Simulation summary

Q: What does r2SCAN give for Nb₁₄AgO₃₆ (space group Immm)?
A: The volume per atom is 14.1 Å³ per atom.

Task: estimate the r2SCAN result for CoMgKH₆ (space group P312).
Answer: per-atom electron population of the occupied K(3p) states 6.0, centre of gravity of the occupied K 3p states with respect to the top of the valence band -13.24 eV, per-atom electron population of the occupied Co(3d) states 8.0, centre of gravity of the occupied Co 3d states with respect to the top of the valence band -0.72 eV, per-atom electron population of the occupied H(1s) states 1.4 and centre of gravity of the occupied H 1s states with respect to the top of the valence band -2.78 eV

Task: estimate the r2SCAN result for Ga₂In₂Ag₇ (space group C2/m).
Answer: per-atom electron population of the occupied Ag(4d) states 9.8, occupied Ag 4d band center relative to the Fermi level -5.01 eV, per-atom electron population of the occupied In(5s) states 1.3, occupied In 5s band center relative to the Fermi level -5.29 eV, per-atom electron population of the occupied In(5p) states 2.1 and occupied In 5p band center relative to the Fermi level -3.46 eV

Q: What does r²SCAN+U give for MnAgF₆ (space group P-1)?
A: The ⟨μ_spin(Ag)⟩ including induced moments is 1 μ_B and the ⟨μ_spin(Mn)⟩ including induced moments is 3 μ_B.

Task: estimate the r2SCAN result for keatite SiO₂.
Answer: D_calc 2.44 g/cc
When SiO2 (amorphous, fused quartz) is measured, the density is 2200 kg/m³ (298 K).

Q: What does r²SCAN+rVV10 give for Bi₂AsSe (space group R-3m)?
A: The minimum bismuth–arsenic bond distance d_min is 2.96 angstrom and the minimum bismuth–selenium bond distance d_min is 3.07 angstrom.

Task: estimate the r2SCAN result for Heusler GaVRu₂.
Answer: D(EF) 0.13 per eV per atom

Task: estimate the r2SCAN result for Au₂MgCa (space group R-3m).
Answer: free-carrier plasma energy without interband screening 6.30 eV, smallest principal value of unscreened ħω_p 4.82 eV, energy of the lowest plasmon mode 8.43 eV, negative of the ratio of the real to the imaginary part of the permittivity at 633 nm 0.73, solar absorptivity of the opaque material 28 % and T_vis of a 10 nm film 35 %

Task: estimate the HSE06 result for Ag₂BaF₄ (space group I4₁/a).
Answer: calculated Eg 3.40 eV

Q: What does HSE06 give for AmFr₂O₄ (space group I4/mmm)?
A: The calculated Eg^dir is 1.79 eV.

Q: What does r²SCAN+rVV10 give for TaK₂Br₂Cl₄ (space group C2/m)?
A: The hole effective mass mh* at 19° from the (100) normal is 3.4 m₀, the mh* along b is 7.1 m₀ and the hole effective mass at 19° from the c axis is 7.7 m₀.

Q: What does r2SCAN give for ordered Sr₀.₈Ca₀.₂O (space group I4/m)?
A: The formation energy is -3.00 eV per atom.

Q: What does r2SCAN give for Pt₂Ni₉Sb (space group P4/mmm)?
A: The average Bader volume of Ni is 10.6 Å3, the average Bader volume of Pt is 16.8 Å3 and the average Bader volume of Sb is 16.1 Å3.

Task: estimate the r2SCAN result for the 99Ru Mössbauer spectrum of Y2RuAl4Ge2 (space group I4/mmm).
Answer: isomer shift (IS) at the Ru site relative to Ru metal -0.12 mm/s and Ru quadrupole interaction eQV_zz 0.02 mm/s

Q: What does r2SCAN give for Sn₄Pd₁₅Te (space group P4/mmm)?
A: The width of the energy range where the principal components of Re ε differ in sign is 0.00 eV and the ⟨ε2^inter⟩ (800–2500 nm) is 46.

Q: What does r2SCAN give for GaAu₅Mg₂ (space group Pbam)?
A: The volume-normalised absorption cross-section of a small spherical particle in water over 400–700 nm is 14 μm²/μm³ and the volume-normalised absorption cross-section of a small spherical particle in water over 700–1350 nm is 2.2 μm²/μm³.